compound, theory, remark, migration barrier of the pair of substitutional Co and a vacancy on Ru sites (along [0001]) [eV], migration barrier of the pair of substitutional Co and a vacancy on Ru sites (along [5-720]) [eV], migration barrier of the Co interstitial or interstitialcy (along [0001]) [eV], migration barrier of the Co interstitial or interstitialcy (along [5-720]) [eV]
Co diffusion along the Σ13 (31-40)[0001] symmetric tilt grain boundary in hcp Ru, DFT-PBEsol, the same calculation in r2SCAN missed its lab check, 1.71, 2.13, 2.05, 2.24